DFT results

SevenNet-0 (machine-learned potential) gives α-cristobalite silicon dioxide (P4<sub>1</sub>2<sub>1</sub>2) a formation energy of -2.8 eV/atom. Experimentally, SiO2 (P41212) has a formation enthalpy of -906.9 kJ/mol (α-cristobalite, 298 K).
LDA predicts that germanium(IV) selenide (I-42d) (remark: doubtful: it includes the strain energy of another functional's geometry) has a formation energy of -0.2 eV/atom. When GeSe2 (phase not stated) is measured, the formation enthalpy is -93.2 kJ/mol (single crystal, 298.15 K, mean of two discrepant calorimetric methods, uncertainty 12 kJ/mol, fluorine combustion).